DFT results

With r²SCAN, we obtain for BaCaCr$_2$O$_8$(10-12) surface [P-3m1] (terminated by O over CrO$_3$) a surface energy of 0.41 J/m^2.
With r²SCAN, we obtain for the (010) surface of Cu3SbS4 [Pmn21] (ending in Cu2S2 over S) a surface energy of 0.26 J/m^2.
Calculations on trigonal K$_2$GeF$_6$(01-11) surface (terminated by 2 F over F) with r²SCAN yield a surface energy of 0.24 J/m^2.
With r2SCAN+rVV10, we obtain for NbS$_4$(10-1) surface [C2/c] (terminated by S over 2 S and S) a surface energy of 0.18 J/m^2.
Calculations on Nb$_2$RuPdSn$_2$(101) surface [I-42d] (terminated by a half-occupied layer of NbSn over Pd) with r²SCAN yield a surface energy of 1.85 J/m^2.
With r2SCAN+rVV10, we obtain for the (0001) surface of Cs2CeCl6 [P-3m1] (ending in Cs over 3 Cl) a surface energy of 0.16 J/m^2.
With r2SCAN+rVV10, we obtain for Te$_2$Se(11-20) surface [P6$_3$mc] (terminated by Te$_2$Se over Te$_2$Se) a surface energy of 0.43 J/m^2.
With r²SCAN, we obtain for the (110) surface of Sr6Mg23 [Fm-3m] (ending in 2 Sr over half a plane of Mg and 2 Mg) a surface energy of 0.79 J/m^2.
Calculations on the (100) surface of rock-salt SrTe [Fm-3m] (ending in SrTe over SrTe) with r2SCAN+rVV10 yield a surface energy of 0.43 J/m^2.
Calculations on monoclinic MnSb$_2$S$_4$(100) surface (terminated by Sb over 2 S) with r2SCAN+rVV10 yield a surface energy of 0.42 J/m^2.
With r²SCAN, we obtain for Ag$_8$In(100) surface [I4/mmm] (terminated by a half-occupied layer of Ag$_2$In over 3 Ag) a surface energy of 1.03 J/m^2.
Calculations on the (111) surface of Heusler Au2ZrIn [Fm-3m] (ending in half a plane of In over Au) with r²SCAN yield a surface energy of 0.99 J/m^2.
With r²SCAN, we obtain for spinel Mg$_2$SiO$_4$(100) surface (terminated by a half-occupied layer of Mg$_2$O$_4$ over Si, Mg$_2$O$_4$ and Si) a surface energy of 1.61 J/m^2.
Calculations on Cr$_2$TiTe$_4$(20-1) surface [C2/m] (terminated by Te over Cr) with r2SCAN+rVV10 yield a surface energy of 0.44 J/m^2.
Calculations on MnSn$_2$(100) surface [I4/mcm] (terminated by Sn over Mn) with r²SCAN yield a surface energy of 0.93 J/m^2.
With r²SCAN, we obtain for the (301) surface of Pd8Ge [I4/mmm] (ending in Pd8Ge over Pd8Ge) a surface energy of 1.38 J/m^2.